DFT results

| crystal | symmetry | method | bulk modulus [GPa] |
|---|---|---|---|
| K₂BiNbO₆ | Fm3̄m | DFT-PBEsol | 148 |
| CoCu₇In₄ | P3̄m1 | PET-OMat-S (machine-learned potential) | 106 |